DFT results

We ran PBE+U on Zn₄Pd₄LaEu₂ [Immm] and found that its magnetic moment is 1.30 μB/atom. We ran LDA on Pt₆FeMn [P4/mmm] and found that its magnetic moment is 1.06 μB/atom. We ran PBEsol on VO₂ [P4₂/mnm] (with the lattice vectors of SnO₂) and found that its magnetic moment is 0.33 μB/atom. When FeCo [P6̄m2] (ε_biax = -1.5% in the (0001) plane) is calculated with r2SCAN, the magnetic moment is 2.30 μB/atom. Experimentally, unstrained FeCo (ordered CsCl type, Pm-3m) has a saturation moment per atom of 2.5 μB (298 K, atomically ordered, approximate value). We ran LDA on W₂CrCN₂ [Imm2] (remark: not the ground state) and found that its magnetic moment is 0.39 μB/atom. We ran PBE on AgFe₆P₄ [P6̄m2] and found that its magnetic moment is 0.00 μB/atom. When PdFe₇ [Cmmm] is calculated with LDA, the magnetic moment is 2.15 μB/atom. We ran PBEsol on SbFeO₂F₂ [C2/c] (at 8 GPa) and found that its magnetic moment is 0.00 μB/atom.